Computed values

Calculations on cubic ScPdAuSn [F4̄3m, no. 216] with HSE06 yield a theoretical energy band gap of 0.00 eV. With r2SCAN+rVV10, we obtain for triclinic C₂₀H₂₀CdN₂O₈ [P1̄, no. 2] a Pugh's ductility index (B/G) of 2.46, a P-wave velocity V_P of 4.15 km/s, a transverse speed of sound of 2.13 km/s, a mean acoustic wave velocity of 2.39 km/s, a characteristic Debye temperature Θ of 340 K and a minimum lattice thermal conductivity κ_min of 1.1 W/m·K. With r2SCAN, we obtain for tetragonal Ba₃Fe₂O₅Te [P4/mmm, no. 123] a conduction-band effective mass parallel to the ab plane of 12 m_e. Calculations on triclinic CsTaVS₅ [P1̄, no. 2] with r2SCAN+rVV10 yield an E_above_hull of 50 meV/atom, a cohesive energy per atom of 4.89 eV/atom, a theoretical density of 4.25 g/cc and a ΔE_f with SOC of -1.206 eV/atom. Experimentally, WO3 (P21/c) has a density of 7.16 g/cm³ (specific gravity) and a bulk modulus of 27 GPa. Calculations on h-tungstia [P6/mmm, no. 191] with r2SCAN yield a modulus of elasticity in shear of 123 GPa, an elastic modulus of 304 GPa, a lateral contraction ratio ν of 0.24, a theoretical density of 6.45 g/cc, a bulk modulus of 193 GPa and a universal anisotropy index A^U of 1.7. Calculations on tetragonal Pt₇InGe₂Bi₂ [I4/mmm, no. 139] with r2SCAN yield an intensity reflection coefficient at 450 nm of 61 %, an intensity reflection coefficient at 550 nm of 63 %, an intensity reflection coefficient at 633 nm of 59 % and an intensity reflection coefficient at 650 nm of 59 %. With r2SCAN, we obtain for LiAlS2 [Pna21] an abs(C_Q) for Al of 0.596 MHz and a highest Al NQR frequency of 0.173 MHz. With r2SCAN+rVV10 shifted to the HSE06 gap, we obtain for RbLaSe2 [P63/mmc] a n(E ⊥ c) at 589 nm of 2.41 and a refractive index along the c axis at 589 nm of 2.26.